First-principles data

Calculations on CN2Nb2Zr in P3m1, trigonal with SCAN (remark: doubtful: it includes the strain energy of another functional's geometry) yield a formation energy per atom of -1.21 eV per atom.
Calculations on Sr2TiRuO6 in I4/m with DFT (PBEsol) yield a formation energy per atom of -2.62 eV per atom.
With revTPSS, we obtain for OTi6 in P-31m, trigonal (remark: doubtful: it includes the strain energy of another functional's geometry) a formation energy per atom of -0.84 eV per atom.
Measurements on MgSO4 (Cmcm) find a formation enthalpy of -1284.9 kJ/mol (298 K). With DFT-LDA, we obtain for α-anhydrous magnesium sulfate (remark: doubtful: it includes the strain energy of another functional's geometry) a formation energy per atom of -2.28 eV per atom.
Calculations on Cd3MgO8Sn2 in Pm, monoclinic with DFT (PBEsol) yield a formation energy per atom of -1.63 eV per atom.
With LAK, we obtain for Co3Ni3Pd in R3, rhombohedral (remark: doubtful: it includes the strain energy of another functional's geometry) a formation energy per atom of 0.10 eV per atom.
With PET-OMat-S (machine-learned potential), we obtain for AgNi4PdSn2 in R3m, rhombohedral a formation energy per atom of -0.05 eV per atom.
Calculations on IrO4W in P-6m2, hexagonal with r2SCAN+rVV10 (remark: doubtful: it includes the strain energy of another functional's geometry) yield a formation energy per atom of -0.90 eV per atom.
With AM05, we obtain for MoN2Ta in P3m1, trigonal (remark: doubtful: it includes the strain energy of another functional's geometry) a formation energy per atom of -1.01 eV per atom.
With DFT-LDA, we obtain for S2Se2SnTa in P3m1, trigonal (remark: doubtful: it includes the strain energy of another functional's geometry) a formation energy per atom of -0.54 eV per atom.
Calculations on ScGa2AlN4 in Cm with PET-MAD-S 1.6 (machine-learned potential) yield a formation energy per atom of -1.17 eV per atom.
Calculations on BiGe2S5V in P3m1, trigonal with SevenNet-0 (machine-learned potential) (remark: doubtful: it includes the strain energy of another functional's geometry) yield a formation energy per atom of -0.31 eV per atom.